DFT results

| compound | symmetry | case | theory | energy difference ΔE with respect to the P2/c phase [meV atom⁻¹] |
|---|---|---|---|---|
| M'-YTaO₄ | P2/c, #13 | started as Pc | r2SCAN+rVV10 | 0.00 |